When gaseous Mg(OAc)2 (name: bis(acetato)magnesium) is calculated with ωB97M-V//ωB97X-D3(BJ), the O 2p contribution to the orbital from which the electron is removed in vertical ionisation is 96 % and the root-mean-square (RMS) radius of the orbital from which the electron is removed in vertical ionization is 2.3 Å.
We ran ωB97M-V//ωB97X-D3(BJ) on gaseous Si(OMe)3(OEt) (name: ethoxytrimethoxysilane) and found that its O 2p contribution to the orbital from which the electron is removed in vertical ionisation is 75 %, its C 2p contribution to the orbital from which the electron is removed in vertical ionisation is 13 %, its H 1s contribution to the orbital from which the electron is removed in vertical ionisation is 10 % and its root-mean-square (RMS) radius of the orbital from which the electron is removed in vertical ionization is 2.0 Å.
We ran ωB97M-V//ωB97X-D3(BJ) on gaseous OEt (name: ethoxyl radical) (remark: a structure keeps a stray imaginary mode) and found that its O 2p contribution to the orbital from which the electron is removed in vertical ionisation is 77 %, its C 2p contribution to the orbital from which the electron is removed in vertical ionisation is 13 %, its H 1s contribution to the orbital from which the electron is removed in vertical ionisation is 7 % and its root-mean-square (RMS) radius of the orbital from which the electron is removed in vertical ionization is 1.3 Å.
We ran ωB97M-V//ωB97X-D3(BJ) on gaseous TaO(OH)3 (name: trihydroxooxotantalum) and found that its O 2p contribution to the orbital from which the electron is removed in vertical ionisation is 83 %, its Ta 5d contribution to the orbital from which the electron is removed in vertical ionisation is 14 % and its root-mean-square (RMS) radius of the orbital from which the electron is removed in vertical ionization is 1.2 Å.
When gaseous HfF3(OH) (name: trifluoro(hydroxo)hafnium) is calculated with ωB97M-V//ωB97X-D3(BJ), the O 2p contribution to the orbital from which the electron is removed in vertical ionisation is 86 %, the F 2p contribution to the orbital from which the electron is removed in vertical ionisation is 9 %, the Hf 5d contribution to the orbital from which the electron is removed in vertical ionisation is 4 % and the root-mean-square (RMS) radius of the orbital from which the electron is removed in vertical ionization is 1.2 Å.
We ran ωB97M-V//ωB97X-D3(BJ) on gaseous Ge(OEt)2 (name: diethoxogermanium) and found that its O 2p contribution to the orbital from which the electron is removed in vertical ionisation is 41 %, its Ge 4s contribution to the orbital from which the electron is removed in vertical ionisation is 24 %, its Ge 4p contribution to the orbital from which the electron is removed in vertical ionisation is 21 %, its H 1s contribution to the orbital from which the electron is removed in vertical ionisation is 6 %, its C 2p contribution to the orbital from which the electron is removed in vertical ionisation is 5 % and its root-mean-square (RMS) radius of the orbital from which the electron is removed in vertical ionization is 1.8 Å.
When gaseous Zr(OH)4 (name: tetrahydroxozirconium) is calculated with ωB97M-V//ωB97X-D3(BJ), the O 2p contribution to the orbital from which the electron is removed in vertical ionisation is 99 % and the root-mean-square (RMS) radius of the orbital from which the electron is removed in vertical ionization is 2.0 Å.
We ran ωB97M-V//ωB97X-D3(BJ) on gaseous ZnH(OMe) (name: hydrido(methoxo)zinc) and found that its O 2p contribution to the orbital from which the electron is removed in vertical ionisation is 78 %, its H 1s contribution to the orbital from which the electron is removed in vertical ionisation is 13 %, its C 2p contribution to the orbital from which the electron is removed in vertical ionisation is 4 % and its root-mean-square (RMS) radius of the orbital from which the electron is removed in vertical ionization is 1.3 Å.